1. ScAl5N6 (R3), C substituting for N (site 4 of 4), 1 in 12: DFT (PBE) lattice constant a 5.624 Å, lattice constant c 14.95 Å, average distance from the dopant site to its 4 nearest neighbors 2.042 Å, atomic volume change ΔΩ/Ω_0 1.092 %
2. NbSSe (P63mc, hexagonal), 2D sheet, number of layers: 2: PBE+D3(BJ) (remark: doubtful) E_vac − E_F 5.86 eV
3. AgCu2Sn (Cmcm, orthorhombic): DFT (r2SCAN) volume per atom 15.7 Å^3/atom
4. θ-NTa, (11-20)-oriented surface, d_slab = 7.4 Å: DFT (PBE) DOS within ~0.2 eV of E_F 0.542 states/eV per atom